DFT results

Calculations on Mn₃FeNi₁₂ [No. 123] (+1.5% biaxial strain in the (001) plane) with DFT (LDA) yield an atomic volume of 10.4 A^3/atom.

With DFT-PBEsol, we obtain for CuPF₄ [No. 65] (at 12 GPa) an atomic volume of 11.2 A^3/atom.

With DFT-PBE, we obtain for TiRuSi₂ [No. 123] an atomic volume of 13.7 A^3/atom.

Calculations on V₂AlC MAX phase with DFT (LDA) yield an atomic volume of 11.5 A^3/atom.